Calculated properties

rock-salt GaP (Fm-3m) by HSE12s => DOS near EF (about ±0.2 eV) 0.436 states/eV per atom, average Fermi velocity 9.686 10⁵ m/s
Au1 Ni4 (#12) by r2SCAN meta-GGA => DOS near EF (about ±0.4 eV) 1.101 states/eV per atom, spin polarization near EF -72.67 %, max. Γ phonon freq. (computed cell) 279.4 1/cm, largest on-site spin moment 0.837 μB
Ga4 Mn1 Re3 Si4 (#107) by PBEsol+DMFT => theoretical band gap 0.00 eV
Bi2 In1 P2 Tl3 (#5) by r2SCAN meta-GGA => DOS near EF (about ±0.2 eV) 0.060 states/eV per atom
Ag1 Pd1 Ti4 Zr6 (#139) by GGA-PBEsol => softest optical mode frequency at q = 0 (negative if unstable) 55.36 1/cm
N6 Zn1 (#5), -2.4% biaxial strain in the (001) plane by PET-OMat-S (machine-learned potential) => cell volume per atom 14.9 A^3/atom
Bi2 O4 Sr1 (#12) by rVV10 => softest optical mode frequency at q = 0 (negative if unstable) 36.94 1/cm
Ge3 O8 Si1 (#81) by HSE06 hybrid DFT (remark: without LO-TO splitting) => highest Γ-point phonon frequency 1067 1/cm
Cu2 Ga3 Sr1 (#191), on the lattice of SrPd2Ga3 by vdW-DF3-opt1 => theoretical band gap 0.00 eV
Cu1 O1 Rb1 (#139) by HSE06 hybrid DFT => theoretical direct gap Eg,dir 2.752 eV
Al3 As5 Ga2 (#160) by MACE-MPA-0 (machine-learned potential) (remark: without LO-TO splitting) => highest Γ-point phonon frequency 339 1/cm
Al3GaP2As2 (Amm2), -0.8% uniaxial strain along [100] by r2SCAN meta-GGA => softest optical mode frequency at q = 0 (negative if unstable) 80.68 1/cm, average high-frequency dielectric constant 8.351, direction-averaged n(0) 2.890